Within rev-vdW-DF2, the decomposition of adsorbed Ni(CH3CH(CH3)NC(CH3)NC(CH3)CH3) to an adsorbed Ni atom and adsorbed CH3CH(CH3)NC(CH3)NC(CH3)CH3 on the Al-terminated (10-11) surface of Ni2Al3 (remark: this method missed its lab check; the barrier may be far too high, as the top wasn't joined to the reactant; no saddle, as the path falls straight to the products) is found to have an activation energy along the proposed path, from the adsorbed reactant of 0.26 eV.

Within LAK on r2SCAN geometries, an In atom (bonded to 5 O; to 6 O without the defect; 3.61 Å from the defect) at interstitial H (charge -1; as a hydroxyl; nearest metals In at 2.6 Å, In at 2.7 Å, In at 2.7 Å, In at 3.0 Å and In at 3.1 Å) in a-In-Zn-O (cation ratio In:Zn = 5:1) (remark: such values missed their lab check, which had only other elements; a learned potential made the glass; it may ionize in a larger cell; metals trap two of the electrons, and in HSE06 such forms are almost never as stable as charge +1; includes a lasting rearrangement of the glass) is found to have a QCC C_Q for In-115 of -255 MHz.

Within rev-vdW-DF2, AlH(CH3)2 coadsorbed with a pre-existing Cp adlayer (3.0 per nm²) on Al/Sc-terminated Al3Sc(111) (supercell area of 2.03 nm²) (remark: the surface itself rearranges; may include a further rebuilding of the surface) is found to have a minimum bond length from adsorbed-species aluminum to surface scandium of 2.94 Å, a shortest Al_ads–Al_surf distance of 3.05 Å, a minimum bond length from adsorbed-species hydrogen to surface scandium of 1.97 Å, an adsorbate Al–C bond length of 1.99 Å and an adsorbate Al–H bond length of 1.68 Å.

The complex formed by a F interstitial defect and substitutional Zn on the In site in bixbyite In2O3 (Ia-3) (ground-state configuration in each charge state) was studied in DD-r2SCAN (remark: the pair may not be bound; not checked against measurements), where its ΔV_rel (q = -2, EF = EV) equals 3.8 Å3, its relaxation volume for q = -2, EF at the CBM equals -7.6 Å3, its (dE_f/dε_∥)_min over orientations, (001) biaxial strain, tension positive, q = -2, EF = E_VBM equals -50 meV/%, its (dE_f/dε_∥)_max over orientations, (001) biaxial strain, tension positive, q = -2, EF = E_VBM equals -37 meV/%, its minimum ∂E_form/∂ε over orientations, uniaxial tension along [110] with lateral relaxation, charge state -2, Fermi level at Ev equals -40 meV/% and its strain coefficient of the formation energy (tension positive) for uniaxial loading along [110] with free lateral relaxation, most positive over orientations, charge -2, Fermi level at EV equals 14 meV/%.

Within HSE06 on r2SCAN geometries, an O atom (bonded to 1 In, 2 Ga and 1 Zn at 1.92 to 2.29 Å) in amorphous In-Ga-Zn oxide (In:Ga:Zn = 2:1:1) (defect-free, quenched sample 8) (remark: such values missed their lab check; a learned potential made the glass) is found to have a nuclear quadrupole coupling constant C_Q of ¹⁷O of -1.45 MHz.

Within HSE06 hybrid DFT, C-doped tetragonal (P42/nmc) ZrO2 with C on 3.12% of anion sites and charge-compensating O vacancies on 3.12% of O sites (Zr32C2O60 cell at its equilibrium lattice parameters) (remark: not checked against measurements) is found to have a shortest pseudocubic lattice parameter of 5.089 Å, a middle pseudocubic lattice parameter of 5.095 Å and a longest cell edge in the pseudocubic setting of 5.155 Å.

Within rev-vdW-DF2, a single Pd atom adsorbed on monolayer MoTe2 (remark: the same calculation in r2SCAN+rVV10 missed its lab check on metal adatoms) is found to have an atomic adsorption energy with respect to the isolated atom (negative means binding) of -2.521 eV.

Within transition-state theory on rev-vdW-DF2//r2SCAN+rVV10, the reaction N2H4(g) + C2H5* → N2H3* + C2H6(g) (exchange with a surface group; the molecule's H atom bonds to the surface group's C atom, and the rest of the molecule stays on the surface) at a surface Ga atom on otherwise uncovered (11-20) surface of GaN (adjacent N-H group, surface supercell of 1.14 nm²) (remark: not checked against measurements) is found to have a log10(k/s⁻¹) from the adsorbed state at 700 °C of 5.5, a log10(k/s⁻¹) from the adsorbed state at 900 °C of 6.8 and a log10(k/s⁻¹) from the adsorbed state at 1100 °C of 7.8.

a single Be atom inserted into an amorphous SiN:H network with 20 at.% H (charge state +1, EF at midgap, averaged over the lowest-energy site of each cell) was studied in r2SCAN meta-GGA (remark: not checked against measurements; the glass is a bond-switching model; an electronic state is unsure; the glass settled further in some cells; the guest binds to a flaw of the glass in some cells), where its solution energy relative to bulk Be equals 0.22 eV and its dissolution energy with respect to a free Be atom equals -3.58 eV.

An F atom (in F4H3N2W; bonded to W) of the adsorbed product of the step O-WF5* + N2H4 → O-WF4(NHNH2)* + HF (earlier: WF6 binds at O-H and loses F as HF) on SiO2(101) (α-cristobalite, single SiOH: 4.9 nm⁻²) (adsorbed at a surface density of 0.61 × 10¹⁴ per cm²) was studied in r2SCAN+rVV10 (remark: the product may have lower forms), where its fluorine–tungsten bond length equals 1.86 Å and its z coordinate relative to the highest non-hydrogen atom of the slab without adsorbate equals 3.6 Å.

The complex formed by substitutional W on the Hf site and substitutional Sr on the Hf site in HfO4Zr (Pc) (polar orthorhombic phase, Hf and Zr in alternate (001) planes, charge +1, spin 1/2, about C1 symmetry, nucleus: Zr with 7 O at 2.02 to 2.33 Å, 2.1 Å from the atom with the most spin) was studied in HSE06 hybrid DFT (remark: this charge is never the stable one; the isotropic part lacks core polarization), where its ⁹¹Zr anisotropic hyperfine coupling constant b (A∥ = a + 2b) equals 0.87 MHz.

Within r2SCAN molecular dynamics, one impact of a neutral 25 eV Ar atom on Si0.5Ge0.5(100)-2×1 passivated with one hydrogen atom per dimer atom (vertical incidence, aimed 0.1 Å from the highest Si, line passing 0.50 Å from an H at z = +1.4 Å and 0.10 Å from an Si at z = 0 (z up from the top), slab 0 K) (remark: not checked against measurements; a longer run might end differently; not converged with the k-mesh; one trajectory, not a mean) is found to have a count of broken slab bonds among the remaining atoms after relaxation of 6 and a bond formation count in the slab between the remaining atoms, after relaxing of 10.

Within rev-vdW-DF2, substitutional Si on the W site next to S vacancy in freestanding 2H-WS2 monolayer is found to have a thermodynamically stable charge state with the Fermi level at mid-gap of 0.00 e.

N_O point defect close to the interface of amorphous Al2O3 on amorphous InGa3Zn2O8 (2.5 angstroms inside the InGa3Zn2O8 (amorphous) from interface 1) was studied in HSE06 hybrid DFT (remark: one site in one model; shallow levels aren't counted; includes a wider rearrangement of the stack; a more oxidized form may be more stable), where its thermodynamically stable charge state with EF at the valence band maximum of amorphous InGa3Zn2O8 equals 5 e and its thermodynamically stable charge state for EF at the a-InGa3Zn2O8 CBM equals -1 e.

Within RPBE-D3(0) on r2SCAN+rVV10 geometries, an isolated C atom on free-standing pristine single-layer 1H-WSe2 (at the landing position) is found to have a total m_spin of 2 Bohr magnetons.

Within r2SCAN meta-GGA, a Zn atom (bonded to 5 O; 3.13 Å from the defect) at an O vacancy holding one H (charge -1; as H on metal; the missing O was bonded to 1 In, 1 Ga and 1 Zn; nearest metals Zn at 1.5 Å, In at 2.1 Å, Ga at 2.5 Å, Zn at 3.3 Å and Zn at 3.4 Å) in amorphous oxide with a metal composition of In:Ga:Zn = 5:1:3 (remark: such values missed their lab check; a learned potential made the glass; it may ionize in a larger cell; metals trap two of the electrons, and in HSE06 such forms are almost never as stable as charge +1) is found to have a ⁶⁷Zn NMR quadrupolar coupling parameter C_Q of 19.8 MHz and an EFG asymmetry parameter η of 0.67.

Within r2SCAN meta-GGA, an extra N atom in amorphous Ti35Al15N50 (in one cell, at the most stable site, with nearby atoms Al 1.84, Ti 1.89, Ti 2.06, Ti 2.26, Ti 2.40 Å away) (remark: a learned potential made the glass) is found to have a net Bader charge of the nitrogen atom of -1.86 e, a N partial volume (approx.) of 5.5 Å3, a difference in total cell moment, with added N minus host alone of 1.41 Bohr magnetons and a max. displacement u_max of the host atoms (reached by Al) of 0.45 Å.

Within rev-vdW-DF2, the band of the antisymmetric C-H stretch of CH3 bonded to N (3 modes per cell) at the reacting site after the step O-H* + Hf(NMe2)4 → O-Hf(NMe2)3* + HNMe2 on hydroxylated MgO(111), with 13.1 bridging OH per nm² (0.9 nm² surface cell) (remark: not checked against measurements; the product may have lower forms) is found to have an infrared intensity I⊥ (per cell, field perpendicular to the surface plane) of 4.2 km/mol.

gaseous SiOBr2 (name: dibromooxosilicon) was studied in binary-encounter-Bethe (BEB) theory on G0W0 levels//ωB97X-D3(BJ) (remark: not checked against measurements), where its electron energy at the ionization cross section maximum equals 70 eV.

Within DFT (PBEsol), diffusion of interstitial Sb in cubic O3Y2 (Ia-3) (path: the lowest for long-range travel, charge -1) (remark: a rival form or path lies close; not checked against measurements) is found to have a ΔVm (> 0 if the migration barrier rises under compression) of -1.2 Å3, a strain derivative of the migration barrier for biaxial strain in the (001) plane (tensile positive), minimum over orientations of -127 meV/%, a strain derivative of the migration barrier for biaxial strain in the (001) plane (tensile positive), maximum over orientations of 191 meV/%, a lowest (signed) strain coefficient of the migration energy among orientations, under uniaxial tension along [110] of -135 meV/% and a max. dE_m/dε over orientations (uniaxial stress ∥ [110], tensile ε > 0) of 161 meV/%.

An H atom (neighbours Zn at 1.69 Å (which has 2 O), In at 1.82 Å (4 O); nearest O at 2.58 and 2.73 Å) at an O vacancy with one H 2.2 Å away (charge -1; as H on metal; the missing O was bonded to 2 In and 1 Zn; the metals nearest to the vacant site are Zn at 1.7 Å, In at 2.0 Å, In at 2.4 Å, Zn at 2.9 Å and Ga at 3.5 Å) in amorphous oxide with a metal composition of In:Ga:Zn = 2:1:2 was studied in HSE06 on r2SCAN geometries (remark: such values missed their lab check, which had only other elements; a learned potential made the glass; metals trap two of the electrons, and in HSE06 such forms are almost never as stable as charge +1), where its ²H quadrupole coupling constant C_Q equals 0.064 MHz and its EFG asymmetry parameter η equals 0.43.

Within r2SCAN on HSE06 geometries, the complex formed by substitutional F on the O site and substitutional C on the Al site in corundum (Al2O3) (charge +3, spin 1/2, about C1 symmetry, nucleus: Al with 5 O at 1.81 to 2.00 Å, 2.0 Å from the atom with the most spin) (remark: the isotropic part lacks core polarization) is found to have a ²⁷Al isotropic hyperfine coupling constant of -12.3 MHz and a ²⁷Al anisotropic hyperfine constant b (A∥ = a + 2b) of 0.75 MHz.

Al on Sn's site next to Ga on Sn's site in rutile SnO2 (P42/mnm) (in its lowest form at each charge) was studied in r2SCAN meta-GGA (remark: the pair may not be bound; not checked against measurements), where its P_min (q = -2, EF at VBM), lowest principal value of the elastic dipole tensor Pij (P > 0 for expansion) equals -20.8 eV, its P2 (principal elastic dipole components ordered P1 ≤ P2 ≤ P3, positive = expansive), q = -2, EF = E_VBM equals -12.8 eV and its largest eigenvalue of the defect force-dipole tensor at charge -2, with the Fermi level at the valence band edge (positive when the defect expands the lattice) equals -12.2 eV.

Within harmonic transition-state theory on RPBE//rev-vdW-DF2, the reaction AlCpI* → AlI* + (Cp)* on Al/Cu-terminated η2-CuAl(001) (axes b < c < a) (remark: an adsorbate has partly split; the saddle has no imaginary mode on a rigid slab) is found to have a lg(k_fwd/s⁻¹) at 200 °C of 4.3, a lg(k_fwd/s⁻¹) at 300 °C of 5.4 and a lg(k_fwd/s⁻¹) at 400 °C of 6.1.